| Compound | System | Method | Remark | Quadrupole coupling C_Q of ¹⁷O [MHz] |
|---|---|---|---|---|
| amorphous InGaZnO4 of low density (4.75 g/cm³) | O atom (bonded to 3 In and 1 Ga; 3.02 Å from the defect) at interstitial H (charge +1; as a hydroxyl; nearest metals Zn at 2.5 Å, Ga at 2.6 Å, Zn at 2.6 Å, In at 2.6 Å and In at 2.8 Å) | LAK on r2SCAN geometries | such values missed their lab check; a learned potential made the glass | -2.93 |